Compound; Case; Functional; Remark; Infrared intensity (per cell, summed over both in-plane directions) [km/mol]
α-cristobalite SiO2(101) with 4.9 single silanols per nm²; "band of the bend of CH bonded to two C and Hf (the 4th highest in wavenumber of 5 such; 2 modes per cell) at the reacting site before the step O-Hf(C5H5)(OH)2* + H2O → O-Hf(OH)3* + CpH (earlier: HfCp(NMe2)3 binds at O-H and loses NMe2 as HNMe2, then H2O replaces the grafted group's NMe2 with OH, releasing HNMe2 (twice)), 1.6 nm² cell"; PBEsol; "not checked against measurements; rough, from few k-points"; 32